Within PET-MAD-S 1.6 (machine-learned potential), Ag4Al2Ga (Pm) is found to have a volume per atom of 17 Å3/atom. Within EAM (force field), Ti$_4$CoCu$_3$ (I4mm, No. 107) is found to have a volume per atom of 15 Å3/atom.